Calculated properties

Al₂Si₂S₃O₃ in P1, No. 1
functional: optB88-vdW
volume: 14.6 A^3/atom